crystal; space group; case; functional; remark; ΔH_f [eV atom⁻¹]
Ca2RuBiO6; C2/m; -; MS-PBEl; doubtful: it includes the strain energy of another functional's geometry; -1.74
Sc5In4Ge; P4/mmm; -; DFT-r2SCAN; -; -0.56
W4Te3Se5; Cm; -; DFT-PBEsol; doubtful: it includes the strain energy of another functional's geometry; -0.33
Cd2Si2PAs3; Cm; ordering with P1 symmetry, 50% of pairs unlike; DFT-r2SCAN; -; -0.12